DFT results

GGA-PBEsol run on B1 In5 P6 (C2/m), pressurized to 15 GPa finished: largest In–ligand distance in the first coordination shell = 2.668 Å, relative volume change = -13.92 %
r2SCAN+rVV10 run on PtSSe (P3m1) finished: a = 3.639 Å, c lattice constant = 20.97 Å, ρ_calc = 8.456 g/cm³, average nearest-neighbor distance ⟨d_NN⟩ = 2.449 Å, smallest first-neighbour distance of platinum = 2.410 Å, largest Pt–ligand distance in the first coordination shell = 2.500 Å
SevenNet-l3i5 (machine-learned potential) run on Al3 Co4 Ti1 (I4/mmm) finished: bulk modulus B_0 = 165 GPa
HSE run on Pb3SnSeTe2S (Pmm2), Pmm2 order with 46% unlike pairs (remark: doubtful: the cell's symmetry or starting geometry may have kept it from a lower structure) finished: calculated band-gap energy = 0.47 eV
r2SCAN+rVV10 run on TiSnZrS6 (P-31c) finished: ρ_calc = 3.786 g/cm³, average nearest-neighbor distance ⟨d_NN⟩ = 2.476 Å, a = 6.230 Å, c lattice constant = 11.75 Å, ⟨d⟩ from the Zr site to its 6 NNs = 2.569 Å
HSE03+SOC run on Au5 Zn3 (P4/mmm), +1.5% biaxial strain in (001), no Poisson relaxation finished: near-Fermi-level density of states (DOS, window half-width ≈ 0.2 eV) = 0.200 states/eV per atom
WC run on Au1 Mg1 Sb1 (F-43m), (001)-plane biaxial strain: +1% finished: near-Fermi-level density of states (DOS, window half-width ≈ 0.2 eV) = 0.186 states/eV per atom, mean magnitude of the group velocity on the Fermi surface = 7.063 10⁵ m/s
HSE run on Ag1 Al6 Cu3 (P3m1) (remark: without LO-TO splitting) finished: highest-frequency Γ mode without LO–TO splitting = 339 1/cm
HSE run on ZrCo5 (P6/mmm) (remark: doubtful) finished: formation energy from the elements = -0.14 eV per atom
WC run on Ni1 Ru3 (P4/mmm) finished: near-Fermi-level density of states (DOS, window half-width ≈ 0.2 eV) = 1.339 states/eV per atom, mean magnitude of the group velocity on the Fermi surface = 3.867 10⁵ m/s
DD-r2SCANH run on monoclinic Ag2CO3, -1.5% uniaxial deformation along [100] finished: calculated smallest direct gap = 3.288 eV
GGA-PBEsol run on C6 Cr1 Nb2 Ta3 (P3m1) finished: net magnetization = 0.13 Bohr magnetons per atom
r²SCAN run on ordered Mg0.5Zn0.5La2Ag (R-3m) finished: volume per atom = 28.3 Å³ per atom
r2SCAN+D3(BJ) run on S3 Se3 V1 W2 (Cm) finished: near-Fermi-level density of states (DOS, window half-width ≈ 0.2 eV) = 0.369 states/eV per atom
r²SCAN run on Ag2 Ge1 Hg1 Se4 (Pmn21), (001)-plane biaxial strain: +1% finished: total energy per atom referenced to zero strain = 1.095 meV/atom, average in-plane stress (tensile positive) = 0.720 GPa
HSE12 run on TiPt2Al5 (I4/mmm) finished: near-Fermi-level density of states (DOS, window half-width ≈ 0.2 eV) = 0.243 states/eV per atom
GGA-PBEsol run on Cu1 Gd1 O2 (R-3m) finished: bulk modulus B_0 = 123 GPa
PET-OMat-S (machine-learned potential) run on In2 Ni5 (Cccm), (001)-plane biaxial strain: +3% finished: volume per atom = 14.1 Å³ per atom
r²SCAN run on Cs2 I3 Tl1 (Immm) finished: m_h* (harmonic average over directions) = 1.414 m_e
EAM (force field) run on Ni4Cu3 (I4/mmm), -0.75% biaxial strain in the (001) plane finished: total energy per atom referenced to zero strain = 0.673 meV/atom, average in-plane stress (tensile positive) = -1.301 GPa
mBEEF run on Ag2 Mn1 Se4 Si1 (I-4) finished: highest spin magnetic moment among all atomic sites = 4.406 Bohr magnetons
PET-OMat-S (machine-learned potential) run on ZrSe (P63/mmc) finished: formation energy from the elements = -1.30 eV per atom
HSE06+BSE run on ordered MgZr0.5Ti0.5O3 (R3) finished: median optical transition energy = 7.872 eV
HSE06+D3(BJ) run on C8H6Cl4 (P-1) (remark: doubtful) finished: m_h* (harmonic average over directions) = 4.824 m_e
GGA-PBEsol run on Ba2 Lu4 O9 Sr1 (R32) finished: calculated smallest direct gap = 3.008 eV
PBEsol+D3 run on AuPSe2 (Pm), on the lattice of AuPS2 finished: calculated band-gap energy = 0.00 eV
WC run on Ag1 Cr1 F2 Te1 (P4/mmm), parallel magnetic moments finished: calculated band-gap energy = 0.00 eV
r²SCAN run on Cr1 Ir1 O6 Tl1 (P312) (remark: doubtful) finished: net magnetization = 0.00 Bohr magnetons per atom
DFT-LDA run on ordered Cs0.5K0.5GeH3 (Pm) finished: calculated band-gap energy = 2.02 eV
EAM (force field) run on Al2 Co1 Pt2 (Imm2) finished: Hill shear modulus = 54.86 GPa, VRH-averaged elastic modulus E = 148.9 GPa, Hill-averaged Poisson ratio = 0.357, longitudinal sound speed in the polycrystalline material = 4.618 km/s, shear sound speed (polycrystalline) = 2.179 km/s, Debye characteristic temperature from elastic data = 299.7 K
GAM run on Lu3Co2Zn (P4/mmm) finished: formation energy from the elements = -0.07 eV per atom
vdW-DF2 run on MnFe3Al2 (Cmmm), at 8 GPa finished: near-Fermi-level density of states (DOS, window half-width ≈ 0.2 eV) = 0.914 states/eV per atom, spin polarization around the Fermi energy = 40.68 %, highest spin magnetic moment among all atomic sites = 1.368 Bohr magnetons